Simulation summary

## Ag$_{2}$MgSiSe$_{3}$S in Cm
r2SCAN + spin-orbit coupling results
valence spin splitting: 8 meV
valence spin splitting coefficient α: 0.14 eV Å
conduction spin splitting: 0.00 meV
conduction spin splitting coefficient α: 0.07 eV Å

## KBiHgS$_{3}$ in P2$_{1}$/m
r2SCAN+rVV10 results
electron mass (along b): 0.21 m_e
electron mass (at 9° from the normal to the bc plane): 1.3 m_e
electron mass (at 9° from c): 4.3 m_e